Calculated properties

Mn₄AsCl₅ in P2/m was studied in r²SCAN+U+rVV10, where its magnetization M equals 0.0 μB/atom.